Calculated properties

We ran DFT-HSE06 on a regular In-O bond near the interface of amorphous Al2O3 on amorphous InGaZnO4 (2.0 Å into the amorphous InGaZnO4 from interface 1, total charge 0, reaction: In-O + H2 → In-H + H-O) (remark: one path at one site in one model; the bonds that change differ from those named; an end point may not be fully relaxed; not checked against measurements) and found that its energy barrier from the initial state to the transition state is 0.71 eV, its reverse energy barrier is 1.45 eV and its energy of reaction (final minus initial state) is -0.74 eV.
When an added Al atom in a-W2N (relaxed from the largest voids, mean over sites) is calculated with DFT-r2SCAN (remark: a learned potential made the glass), the net Bader charge on Al at the saddle point of the lowest-barrier jump is 2.10 e, the atomic volume of Al from Bader analysis, saddle point of the easiest hop is 5.4 Å^3, the Al magnetic moment at the saddle point of the easiest hop is 0.0 μ_B and the nearest-neighbour distance of Al at the saddle point of the lowest-barrier hop is 1.88 Å.
When a cobalt interstitial in monoclinic hafnium oxide (P21/c) (charge 0, spin 1/2, about C1 symmetry, nucleus: O with 1 Co at 2.16 Å and 4 Hf at 2.18 to 2.29 Å, 2.16 Å from the atom with the most spin) is calculated with DFT-HSE06, the p-orbital spin population in the atom's PAW sphere is 0.026 electrons.
We ran DFT-PBEsol on a single Cu adatom on W(110) with Mo in a quarter of its top layer (remark: not checked against measurements; the added element's arrangement is assumed) and found that its hopping barrier along the easiest diffusion direction is 0.385 eV.
We ran RPBE + a Boltzmann size-effect model on L12 ScPd3 (Pm-3m) (averaged over orientations, single crystal with fully diffuse surfaces) (remark: not checked against measurements; its bulk resistivity comes from a calculation that missed its lab check) and found that its line resistivity at 295 K (5 nm CD, aspect ratio 1) is 41.8 μΩ-cm, its line resistivity at 295 K (10 nm CD, aspect ratio 1) is 27.7 μΩ-cm, its line resistivity at 295 K (20 nm CD, aspect ratio 1) is 20.2 μΩ-cm and its line resistivity at 295 K (50 nm CD, aspect ratio 1) is 15.5 μΩ-cm.
We ran HSE06 + transition-state theory with a kT/h prefactor on an As dangling-bond defect (two Ga back bonds) in the near-interface region of the Al2O3/GaAs(001) stack with As-terminated GaAs (0.7 Å into the GaAs from interface 1, the upper As-terminated (001) face of GaAs against Al2O3, total charge +1, reaction: As-H + H on an anion → bare As + H2) (remark: one path at one site in one model; the bonds that change differ from those named; not checked against measurements) and found that its base-10 logarithm of the reverse rate constant (s⁻¹) including zero-point energy at 125 °C is -13.4 and its base-10 logarithm of the reverse rate constant (s⁻¹) including zero-point energy at 400 °C is -2.4.
We ran HSE06-D3//r²SCAN+rVV10 on HfI4 adsorbate on non-crystalline SiO2 with an areal density of 4.1 Si-CH3 groups per nm² (coverage 0.69 per nm², intact) (remark: not checked against measurements; one small patch, and a learned potential made the glass; at best metastable, as a reacted form is lower in r2SCAN+rVV10) and found that its ΔE_ads (negative means binding) is -1.20 eV.
We ran harmonic transition-state theory on RPBE//rev-vdW-DF2 on the reaction SiHOC(CH3)(CHC(CH3)(O))* → acac* + SiH* on Si-terminated NiSi2(111) (acac: acetylacetonate) and found that its base-10 logarithm of the forward reaction rate constant in s⁻¹ at 200 °C is 1.8, its base-10 logarithm of the forward reaction rate constant in s⁻¹ at 300 °C is 4.0, its base-10 logarithm of the forward reaction rate constant in s⁻¹ at 400 °C is 5.5 and its 300 °C reverse rate constant per site at unit coverages, log10(k/s⁻¹) is 5.2.
When the initial uptake of bis(tert-butylimido)bis(dimethylamido)molybdenum after the inhibitor aniline (100 Pa; a layer with a one-molecule gap in each cell wherever it stays) on clean molybdenum (110) versus OH-terminated amorphous SiO2 (4.1 OH/nm²) (precursor at 10 Pa) is calculated with transition-state theory on r²SCAN+rVV10 (no better than guessing on published processes) (remark: this method missed its lab check on sticking probabilities; first steps on ideal surfaces, not a film's selectivity; one patch of a glass that a learned potential made; the limits are for a further step that takes 1 s or no time; the slab has a lower form; this approach missed its lab check on selectivity; uptake on Mo(110) is rough; uptake on SiO2 may be too high), the lower limit of log10 of the uptake-rate ratio Mo(110)/SiO2 at 150 °C is -2.2, the lower limit of log10 of the uptake-rate ratio Mo(110)/SiO2 at 250 °C is -6.3, the lower limit of log10 of the uptake-rate ratio Mo(110)/SiO2 at 350 °C is -9.0, the orders of magnitude by which uptake on Mo(110) is faster than on SiO2 at 150 °C, upper limit is 0.0, the orders of magnitude by which uptake on Mo(110) is faster than on SiO2 at 250 °C, upper limit is -1.0 and the orders of magnitude by which uptake on Mo(110) is faster than on SiO2 at 350 °C, upper limit is -2.4.
We ran r²SCAN+rVV10 on single Ta atom on S-deficient freestanding monolayer 1T-HfS2, with a closest pair of S atoms removed from the top and bottom surfaces (remark: this method missed its lab check) and found that its binding energy at the global-minimum site with respect to the free atom, positive if bound is 6.07 eV, its saddle-point energy for permeation relative to the free atom is -4.18 eV, its most favorable site energy measured from bulk tantalum is 2.24 eV, its energy of the penetration transition state referenced to bulk Ta is 4.13 eV, its ΔE_min (ref. adatom on pristine sheet) is -0.90 eV and its energy at the through-sheet saddle point with respect to an adatom on the defect-free sheet is 0.99 eV.
We ran PBEsol on r²SCAN+rVV10 geometries on a free-standing (001)-cut membrane of rutile-structured TiO2 (P42/mnm) comprising 16 cationic layers (bare) (remark: not checked against measurements) and found that its surface energy σ (mean of both faces) is 1.35 J m⁻² and its unsigned vacuum potential jump ΔV_vac between opposite faces is 0.01 eV.
When a Ga atom (bonded to 4 O; 2.77 Å from the defect) at an O vacancy (charge +2; the missing O was bonded to 1 In and 2 Ga; nearest metals In at 2.2 Å, Ga at 2.7 Å, Ga at 2.8 Å, In at 3.3 Å and Ga at 3.5 Å) in a-InGaZnO (In:Ga:Zn = 1:4:1) is calculated with LAK on r²SCAN geometries (remark: such values missed their lab check; a learned potential made the glass), the ⁷¹Ga C_Q is 43.3 MHz.